Computed values

With r2SCAN with the coupling to phonons, we obtain for Zr3TcOs2 in P-3m1 a r2SCAN Sommerfeld coefficient of 4.60 mJ/(mol K²). Calculations on NaCaPtH6 in F-43m with r2SCAN with the coupling to phonons yield a r2SCAN Sommerfeld coefficient of 3.98 mJ/(mol K²). With r2SCAN with the coupling to phonons, we obtain for LiSn2Se3 in Immm a r2SCAN Sommerfeld coefficient of 13.70 mJ/(mol K²). With r2SCAN with the coupling to phonons, we obtain for Tc6RuRh in P-6m2 a r2SCAN Sommerfeld coefficient of 28.95 mJ/(mol K²). Calculations on Li2PdAs in F-43m with r2SCAN with the coupling to phonons yield a r2SCAN Sommerfeld coefficient of 5.67 mJ/(mol K²). Calculations on Nb3B4 in Immm with r2SCAN with the coupling to phonons yield a r2SCAN Sommerfeld coefficient of 6.09 mJ/(mol K²). With r2SCAN with the coupling to phonons, we obtain for Sr2Rh3Ir2B4 in Fmmm a r2SCAN Sommerfeld coefficient of 20.53 mJ/(mol K²). Calculations on NaLaCu2Sb2 in P-6m2 with r2SCAN with the coupling to phonons yield a r2SCAN Sommerfeld coefficient of 3.15 mJ/(mol K²).